r2SCAN+U+rVV10 run on CsWCl6 [R-3] finished: electron density of states mass = 16 m_e, effective density of conduction states at 300 K = 1.6e+21 per cm³, distance to the next conduction band of its spin = 0.00 eV, hole mass = 41 m_e, hole density of states mass = 18 m_e, effective density of valence states at 300 K = 1.9e+21 per cm³